Compound & Space group & System & Functional & Remark & Result \\
\hline
β-Ge3N4 & P63/m & -3.6% biaxial strain in the (0001) plane, other dimensions held & PET-OMAD-S (machine-learned potential) & - & E(ε) − E(0) 47.01 meV atom⁻¹; average in-plane stress (σxx + σyy)/2 (tensile > 0) -18.01 GPa \\
A15 Mo3Ga & - & +1% biaxial strain in the (001) plane & PET-MAD-S 1.6 (machine-learned potential) & - & E(ε) − E(0) 3.792 meV atom⁻¹; average in-plane stress (σxx + σyy)/2 (tensile > 0) 4.057 GPa \\
Pb3MgSnS5 (lead magnesium tin sulfide) & I4mm, tetragonal & +2% biaxial strain in the (100) plane & SevenNet-l3i5 (machine-learned potential) & - & E(ε) − E(0) 4.197 meV atom⁻¹; average in-plane stress (σxx + σyy)/2 (tensile > 0) 1.240 GPa \\
WMoRuO9 (tungsten molybdenum ruthenium oxide) & P4mm, tetragonal & +2% biaxial strain in the (110) plane & PET-OMat-S (machine-learned potential) & - & E(ε) − E(0) 6.853 meV atom⁻¹; average in-plane stress (σxx + σyy)/2 (tensile > 0) 3.938 GPa \\
In5As4Sb & I-4m2 & +1.5% shear strain between [100] and [001] & GFN1-xTB (tight binding) & - & E(ε) − E(0) -6.276 meV atom⁻¹; shear stress τ 0.091 GPa \\
Mo4SSe7 & Pm, monoclinic & -1.2% uniaxial strain along [100] & PET-MAD-S 1.6+D3(BJ) (machine-learned potential) & - & E(ε) − E(0) 1.491 meV atom⁻¹; uniaxial normal stress (compression negative) -1.962 GPa \\
Sc3AlN4 (scandium aluminum nitride) & Pmmm, orthorhombic & +1.5% biaxial strain in the (100) plane, other dimensions held & r²SCAN & - & E(ε) − E(0) 7.680 meV atom⁻¹; average in-plane stress (σxx + σyy)/2 (tensile > 0) 7.855 GPa \\
W2NbCrN4 (tungsten niobium chromium nitride) & P3m1, trigonal & +2% biaxial strain in the (0001) plane, other dimensions held & PET-OMat-S (machine-learned potential) & - & E(ε) − E(0) 17.40 meV atom⁻¹; average in-plane stress (σxx + σyy)/2 (tensile > 0) 13.20 GPa \\
HfZrCl8 & P-1 & -3.6% biaxial strain in the (100) plane & PET-MAD-S 1.6+D3(BJ) (machine-learned potential) & - & E(ε) − E(0) 5.089 meV atom⁻¹; average in-plane stress (σxx + σyy)/2 (tensile > 0) -0.890 GPa \\
InAlNSb & R3m, rhombohedral & -2.25% uniaxial strain along [1-100] & GGA-PBE & doubtful & E(ε) − E(0) 0.890 meV atom⁻¹ \\
Ge5Sn3 & P3m1, trigonal & -3.6% uniaxial strain along [0001] & PET-OMat-S (machine-learned potential) & - & E(ε) − E(0) 11.37 meV atom⁻¹; uniaxial normal stress (compression negative) -3.499 GPa \\
K2TaNbO6 (potassium tantalum niobium oxide) & P4mm, tetragonal & -2% biaxial strain in the (001) plane & vdW-DF-C09 & - & E(ε) − E(0) 14.50 meV atom⁻¹; average in-plane stress (σxx + σyy)/2 (tensile > 0) -8.978 GPa \\
C11b WSi2 & - & -1.5% biaxial strain in the (001) plane, other dimensions held & PET-OMat-S (machine-learned potential) & - & E(ε) − E(0) 10.62 meV atom⁻¹; average in-plane stress (σxx + σyy)/2 (tensile > 0) -8.509 GPa \\
WMoS4 (tungsten molybdenum sulfide) & - & free-standing 2D crystal, +0.75% biaxial strain in its plane & GFN1-xTB (tight binding) & - & E(ε) − E(0) 1.292 meV atom⁻¹; mean in-plane stress (σxx + σyy)/2 (negative in compression) 0.894 N/m \\
TiSn2S2Se4 & P3m1, trigonal & -2% uniaxial strain along [11-20] & DFT-LDA & - & E(ε) − E(0) 3.374 meV atom⁻¹; uniaxial normal stress (compression negative) -2.394 GPa \\
NbSe2Br2 & C2/m & +2.4% biaxial strain in the (001) plane & PBE+D3(BJ) & - & E(ε) − E(0) 9.110 meV atom⁻¹; average in-plane stress (σxx + σyy)/2 (tensile > 0) 2.321 GPa \\
rutile GeO2 & - & +1% biaxial strain in the (001) plane, other dimensions held & AM05 & - & E(ε) − E(0) 2.543 meV atom⁻¹; average in-plane stress (σxx + σyy)/2 (tensile > 0) 3.981 GPa \\
WMo3S6Se2 & Pm & +1% uniaxial strain along [010] & PET-OMat-S+D3(BJ) (machine-learned potential) & - & E(ε) − E(0) 1.058 meV atom⁻¹; uniaxial normal stress (compression negative) 1.830 GPa \\
Zr2GeSiO8 & I-4, tetragonal & -3% biaxial strain in the (001) plane & CHGNet 0.3.0 (machine-learned potential) & - & E(ε) − E(0) 21.14 meV atom⁻¹; average in-plane stress (σxx + σyy)/2 (tensile > 0) -11.13 GPa \\
rutile SnO2 & P42/mnm, tetragonal & +1.5% uniaxial strain along [100] & SevenNet-l3i5 (machine-learned potential) & - & E(ε) − E(0) 0.966 meV atom⁻¹; uniaxial normal stress (compression negative) 1.651 GPa \\
intermetallic TiMo2Ni9 & R3m, rhombohedral & +0.5% uniaxial strain along [0001] & EAM (force field) & - & E(ε) − E(0) 0.235 meV atom⁻¹; uniaxial normal stress (compression negative) 1.201 GPa \\
Fe5ZnO8 & F-43m & +1% uniaxial strain along [111] & MACE-MPA-0 (machine-learned potential) & not the ground state & E(ε) − E(0) 0.708 meV atom⁻¹; uniaxial normal stress (compression negative) 1.985 GPa \\
InGa2N2Sb & Imm2, orthorhombic & -1% biaxial strain in the (001) plane & MACE-MPA-0 (machine-learned potential) & - & E(ε) − E(0) 1.112 meV atom⁻¹; average in-plane stress (σxx + σyy)/2 (tensile > 0) -1.056 GPa \\
intermetallic Ru2FeNi & C2/m, monoclinic & +2.4% biaxial strain in the (001) plane, other dimensions held & GGA-PBEsol & doubtful & E(ε) − E(0) 23.76 meV atom⁻¹ \\